Q: What does r²SCAN give for BaLa3W8Si8C4 [P4/mmm]?
A: The cell volume per atom is 16.6 Å³ per atom.

Task: estimate the r²SCAN result for AcRu2Ge2 [I4/mmm].
Answer: G-modulus 65 GPa and E-modulus 164 GPa

Task: estimate the r²SCAN result for Ba5AcZn2Ta4O18 [P2/m].
Answer: crystal density 8.31 g/cm³, cohesive energy (E_coh) 6.42 eV per atom and electronic density of states at the Fermi level N(EF) 0.294 per eV per atom

Q: What does r2SCAN, against HSE06's band edges give for Na on Ca's site in Ca3CdO4 [C2/m]?
A: The depth ΔE of the deepest defect level from the closer of Ec and Ev is 0.80 eV and the acceptor transition level of the dopant relative to the valence-band maximum is 0.80 eV.